Calculations on an O atom (bonded to 4 In and 1 Zn; 2.74 Å from the defect) at an O vacancy holding one H (charge -1; as H on metal; the missing O was bonded to 2 In and 1 Ga; nearest metals Ga at 1.5 Å, In at 1.8 Å, In at 2.3 Å, Zn at 3.1 Å and Zn at 3.2 Å) in a-InGaZnO4 model prepared by cooling at 3 K/ps with HSE06 on r2SCAN geometries (remark: such values missed their lab check; a learned potential made the glass; it may ionize in a larger cell; metals trap two of the electrons, and in HSE06 such forms are almost never as stable as charge +1) yield a ¹⁷O quadrupolar coupling constant C_Q of 2.85 MHz.